DFT results

Crystal & Symmetry & Theory & Remark & Energy of mixing from K2OsO2Cl4 and K2OsO2Br4 in the I4/mmm structure [meV/atom] \\
\hline
K$_2$OsO$_2$Br$_3$Cl & Fmm2 & HSE06 hybrid DFT & doubtful: the cell and its end members may not have kept one structure & 2.552 \\